DFT results

Formula	Space group	Case	Theory	N(E) within ~0.4 eV of E$_F$ [states/eV per atom]
In$_3$NSb$_2$	#119	neutral $\mathrm{v_{In}}$ center (next to 4 Sb), 30-atom cell	DFT-HSE06	0.176
ordered Zr$_{0.5}$Ti$_{0.5}$As	#160	-	vdW-DF-cx	0.411